Computed values

formula, case, method, remark, result
a regular In-O bond near the interface of amorphous SiO2 on amorphous InGaZnO4 (model 2), "0.2 Å into the amorphous SiO2 from interface 2, total charge 0, reaction: In-O + H2 → In-H + H-O", r2SCAN + harmonic transition-state theory, one path at one site in one model; may include a change elsewhere in the stack; only H's modes are counted; no tunnelling; not checked against measurements, "hydrogen-to-deuterium isotope effect on the forward reaction rate at 125 °C 1.6; hydrogen-to-deuterium isotope effect on the forward reaction rate at 400 °C 1.8; kr,H/kr,D at 125 °C 2.5; kr,H/kr,D at 400 °C 1.9"
oxygen vacancy (V_O) close to the interface between amorphous Al2O3 and amorphous InGa3Zn2O8, "1.7 Å into the amorphous InGa3Zn2O8 from interface 2, total charge +2, reaction: H in the O vacancy + H on a nearby anion → the vacancy + H2", r2SCAN + harmonic transition-state theory, "one path at one site in one model; may include a change elsewhere in the stack; the reactants have a lower arrangement; only H's modes are counted, with one too many at the saddle; no tunnelling; not checked against measurements", hydrogen-to-deuterium isotope effect on the forward reaction rate at 125 °C 1.0; hydrogen-to-deuterium isotope effect on the forward reaction rate at 400 °C 1.0